Simulation summary

Q: What does vdW-DF-cx give for Y2Sc2O4(OH)2Se in Cmmm?
A: The density is 3.97 g/cm³ and the energy above competing phases is 129 meV/atom.

Q: What does r²SCAN+rVV10 give for CsK3LaBi3S8 in R-3m?
A: The shear modulus is 24 GPa and the Young's modulus is 60 GPa.

Task: estimate the the study of doping limits (r²SCAN, against HSE06's band edges) result for Ba3Zr2TiO9 in P-3m1.
Answer: p-type doping limit above the valence-band top 0.97 eV and n-type doping limit below the conduction-band bottom -0.69 eV

Task: estimate the r²SCAN result for Sc10Zr5Ru10Ag9Al in I4.
Answer: formation energy -0.53 eV/atom